At the DFT (PBEsol) level, Li$_{2}$Os$_{2}$PbSnV$_{2}$ (P$\bar{4}$m2) shows an E$_{mix}$ (ref. LiVOsSn and LiVOsPb, both F$\bar{4}$3m) of 0.114 meV per atom.